Calculated properties

compound & system & method & remark & result \\
\hline
second transition state in the aqueous cleavage of the Si-H bond of SiH(SiH3)2-H (a cluster model of silicon) by HF2⁻ & no further explicit waters, etchant at 1 mol/L, associative path; at this point: Si-H breaks and H transfer & ωB97M-V/SMD//B3LYP-D4 & - & WBI(Si–H_leaving) 0.20; q_IAO(central Si) 0.66 e; IAO charge q(H) of the leaving atom -0.26 e \\
AlCl3 adsorbed on Ir(111) & - & r2SCAN+rVV10//rev-vdW-DF2 & the same calculation in rev-vdW-DF2 missed its lab check & E_ads (negative if bound) -2.46 eV; energy of formation from Al(s), HCl(g) and H₂(g) -5.59 eV \\